{"compound": "beta-Ga2O3", "space_group": "C2/m", "system": "Se on O's site, threefold (two octahedral Ga neighbors) O site, charge +2, Se relaxed off the site, no free-carrier scattering, 1e20 defects/cm³, averaged over directions", "method": "PBEsol (partly with r2SCAN force constants) + T-matrix and Boltzmann transport", "remark": "the same calculation in r2SCAN missed its lab check on dopants that give free carriers; the defect's scattering is probably a little low", "lattice thermal conductivity at 200 K [W/(m K)]": 16.8, "lattice thermal conductivity at 400 K [W/(m K)]": 9.27, "lattice thermal conductivity at 600 K [W/(m K)]": 6.54}
{"compound": "zinc-blende ZnSe", "space_group": "F4̄3m", "system": "substitutional tin impurity at the selenium site (SnSe), 1×10^20 uncharged defects per cm³, each with 2 unpaired electrons", "method": "r2SCAN + T-matrix and Boltzmann transport", "remark": "this method missed its lab check; leaves out scattering by the defect's spin or reorientation; rough, as its electronic state depends on the k-points; rough, as a distortion around the defect is nearly unstable", "lattice thermal conductivity at 200 K [W/(m K)]": 10.3, "lattice thermal conductivity at 400 K [W/(m K)]": 6.46, "lattice thermal conductivity at 600 K [W/(m K)]": 4.62}
{"compound": "4H-silicon carbide", "system": "substitutional molybdenum impurity at the silicon site (MoSi), 4H polytype, quasi-cubic silicon site, q = +1, 1 unpaired spin, without phonon-carrier scattering, defect density 1e20 cm⁻³, orientation-averaged", "method": "HSE06 (partly with r2SCAN force constants) + T-matrix and Boltzmann transport", "remark": "the same calculation in r2SCAN missed its lab check on dopants that give free carriers; the defect's scattering is probably a little low; leaves out scattering by the defect's spin or reorientation; rough, as its electronic state depends on the k-points; the force constants are rough", "lattice thermal conductivity at 200 K [W/(m K)]": 254, "lattice thermal conductivity at 400 K [W/(m K)]": 125, "lattice thermal conductivity at 600 K [W/(m K)]": 87.8}
{"compound": "diamond cubic Si", "space_group": "Fd-3m", "system": "interstitial Ru, neutral, 2 unpaired electrons, 1e20 defects/cm³", "method": "HSE06 (partly with r2SCAN force constants) + T-matrix and Boltzmann transport", "remark": "the same calculation in r2SCAN missed its lab check; leaves out scattering by the defect's spin or reorientation; from a small supercell, whose images affect the defect strongly", "lattice thermal conductivity at 200 K [W/(m K)]": 102, "lattice thermal conductivity at 400 K [W/(m K)]": 58.2, "lattice thermal conductivity at 600 K [W/(m K)]": 41.9}
{"compound": "bixbyite indium oxide", "system": "substitutional platinum impurity at the indium site (PtIn), S₆-symmetry In site, charge +2, N↑ − N↓ = 1, free carriers not scattering phonons, 1e20 cm⁻³ defects", "method": "HSE06 (partly with r2SCAN force constants) + T-matrix and Boltzmann transport", "remark": "the same calculation in r2SCAN missed its lab check on dopants that give free carriers; the defect's scattering is probably a little low; leaves out scattering by the defect's spin or reorientation", "lattice thermal conductivity at 200 K [W/(m K)]": 18.6, "lattice thermal conductivity at 400 K [W/(m K)]": 8.60, "lattice thermal conductivity at 600 K [W/(m K)]": 5.90}
{"compound": "indium gallium zinc oxide", "space_group": "R3m", "system": "substitutional beryllium impurity at the gallium site (BeGa), ordered host, defect charge +1, defect density 1E20/cm³, carrier scattering of phonons omitted, direction-averaged", "method": "r2SCAN + T-matrix and Boltzmann transport", "remark": "this method missed its lab check on dopants that give free carriers; the defect's scattering is probably a little low; the real, disordered material conducts heat much less well", "lattice thermal conductivity at 200 K [W/(m K)]": 28.2, "lattice thermal conductivity at 400 K [W/(m K)]": 13.4, "lattice thermal conductivity at 600 K [W/(m K)]": 8.86}
{"compound": "corundum (alumina)", "system": "substitutional scandium impurity at the aluminum site (ScAl), orientation-averaged, 1E20 defects/cm3, defect charge -1 e, 1 unpaired e⁻, free-carrier scattering not included", "method": "r2SCAN + T-matrix and Boltzmann transport", "remark": "this method missed its lab check on dopants that give free carriers; the defect's scattering is probably a little low; leaves out scattering by the defect's spin or reorientation", "lattice thermal conductivity at 200 K [W/(m K)]": 59.0, "lattice thermal conductivity at 400 K [W/(m K)]": 23.9, "lattice thermal conductivity at 600 K [W/(m K)]": 15.8}
{"compound": "cassiterite (tin dioxide)", "system": "substitutional iron impurity at the tin site (FeSn), charge state -1, 5 unpaired electrons, free-carrier scattering neglected, defect concentration 1 × 10²⁰ cm⁻³, directionally averaged", "method": "HSE06 (partly with r2SCAN force constants) + T-matrix and Boltzmann transport", "remark": "the same calculation in r2SCAN missed its lab check on dopants that give free carriers; the defect's scattering is probably a little low; leaves out scattering by the defect's spin or reorientation", "lattice thermal conductivity at 200 K [W/(m K)]": 71.2, "lattice thermal conductivity at 400 K [W/(m K)]": 31.6, "lattice thermal conductivity at 600 K [W/(m K)]": 20.2}
{"compound": "zinc-blende Ge₀.₅Si₀.₅", "system": "substitutional sodium impurity at the silicon site (NaSi), ordered cell, neutral defect with 1 unpaired spin, defect density 1e20 cm⁻³", "method": "HSE06 (partly with r2SCAN force constants) + T-matrix and Boltzmann transport", "remark": "the same calculation in r2SCAN missed its lab check; leaves out scattering by the defect's spin or reorientation; may not be converged in the phonon mesh; the change in the bonds probably reaches beyond the atoms calculated; rough, as its spin state depends on the k-points; the real, disordered material conducts heat much less well; rough, as an atom is too loosely held to be harmonic", "lattice thermal conductivity at 200 K [W/(m K)]": 35.3, "lattice thermal conductivity at 400 K [W/(m K)]": 26.5, "lattice thermal conductivity at 600 K [W/(m K)]": 21.9}
{"compound": "3C-gallium phosphide", "system": "substitutional ruthenium impurity at the gallium site (RuGa), net charge +1 per defect, number density 1 x 10^20/cm^3, scattering by free charge carriers excluded", "method": "HSE06 (partly with r2SCAN force constants) + T-matrix and Boltzmann transport", "remark": "the same calculation in r2SCAN missed its lab check on dopants that give free carriers; the defect's scattering is probably a little low; from a small supercell, whose images affect the defect strongly", "lattice thermal conductivity at 200 K [W/(m K)]": 128, "lattice thermal conductivity at 400 K [W/(m K)]": 62.6, "lattice thermal conductivity at 600 K [W/(m K)]": 40.4}